Computed values

r²SCAN+rVV10 gives a 2D sheet of Mo2SSe2Te (space group No. 8) (2 layers) (remark: doubtful) an IP of 5.45 eV.
SG4 predicts that the (010) surface of Cd2ZnS2Te (space group Imm2) (6.3 Å film) has an IP of 4.99 eV.
PBEsol gives the (111) facet of Tl2PtCl6 (space group No. 225) (22.4 Å film) an IP of 6.66 eV.
PBEsol gives the (100) facet of Zn2SnGeAs4 (space group No. 82) (8.6 Å film) an IP of 4.91 eV.
HSE06 predicts that the (010) facet of RhNbO4 (space group No. 13) (17.1 Å film) has an IP of 7.66 eV.
PBEsol gives the (001) facet of LuVO4 (space group No. 13) (5.1 Å film) an IP of 7.49 eV.
r2SCAN gives a sheet of PbI2 (space group P3m1) (4 layers) an IP of 6.42 eV.
LDA gives the neutral sulfur vacancy (site 1 of 2) in a sheet of Sb2SSeTe (20-atom cell) an IP of 4.65 eV.
rVV10 gives a sheet of Sc2Sb2Se3Te3 (space group Cm) (2 layers) (remark: doubtful) an IP of 4.26 eV.
HSEsol predicts that the (11-20) surface of GaSiO3 (space group P-31m) (9.4 Å film) has an IP of 8.23 eV.
LAK gives the (10-10) facet of ScAgSe2 (space group No. 164) (10.0 Å film) an IP of 5.67 eV.
HSE06 gives the (100) facet of FrNa2AsS4 (space group No. 121) (7.2 Å film) an IP of 6.13 eV.
BEEF-vdW predicts that the (100) facet of LaZnPO (space group No. 129) (8.0 Å film) has an IP of 4.14 eV.
PBEsol+D3(BJ) gives the (11-20) facet of KNaGe2As2 (space group No. 156) (5.7 Å film) an IP of 3.33 eV.
GAM gives the (100) facet of KAuCl2 (space group No. 12) (8.1 Å film) an IP of 6.47 eV.
PBEsol gives the (100) facet of Pb4S3Se (space group No. 59) (8.4 Å film) an IP of 4.59 eV.
r²SCAN+rVV10 predicts that the (110) facet of Cs2RbFeF6 (space group No. 225) (6.5 Å film) has an IP of 5.67 eV.
PBEsol predicts that neutral antisite titanium on the hafnium sublattice in a sheet of HfTiSnS6 (36-atom cell) (remark: doubtful) has an IP of 6.38 eV.
HISS gives a film with its surfaces parallel to the (11-20) planes of V3PO7 (about 8 Å thick (on the ordered crystal's own axes), with Ti for the outermost V) an IP of 7.66 eV.
PBEsol gives the (110) facet of MgZn2Te3 (space group No. 20) (5.9 Å film) an IP of 5.64 eV.
PBEsol gives the (100) facet of Ba2CdBi2 (space group No. 36) (7.5 Å film) an IP of 3.53 eV.
r2SCAN gives the (001) facet of CdGeO3 (space group No. 15) (10.5 Å film) an IP of 6.78 eV.
HISS predicts that the (100) facet of CdHgSSe (space group No. 31) (10.6 Å film) has an IP of 6.54 eV.
optPBE-vdW predicts that a 2D sheet of HfSn2S3Se3 (space group No. 146) (1 layer) (remark: doubtful) has an IP of 6.22 eV.
r²SCAN+D3(BJ)-ATM predicts that the (11-20) facet of CdS (space group No. 160) (8.2 Å film) has an IP of 6.32 eV. In experiments on CdS (P63mc), the ionisation energy is 7.21 eV.
PBEsol gives the (0001) surface of In2Te3 (space group R-3c) (6.7 Å film) an IP of 5.19 eV.
SOGGA predicts that the (11-20) facet of La2Pt2SbP (space group No. 156) (4.4 Å film) has an IP of 3.32 eV.
optB88-vdW gives the (010) facet of LiC2HO2 (space group No. 2) (4.7 Å film) an IP of 6.39 eV.
HSE06 predicts that a film with its surfaces parallel to the (100) planes of Sc5SbSe5 (about 12 Å thick (on the ordered crystal's own axes), with Bi for the outermost Sc) has an IP of 4.15 eV.
LDA gives the (010) facet of Sr2AlGeP (space group No. 11) (16.9 Å film) an IP of 3.21 eV.
r2SCAN gives the (100) facet of NaAg2Cl3 (space group No. 139) (5.8 Å film) an IP of 5.56 eV.
HISS gives the (11-20) surface of BaOsF6 (space group R-3m) (11.3 Å film) an IP of 7.45 eV.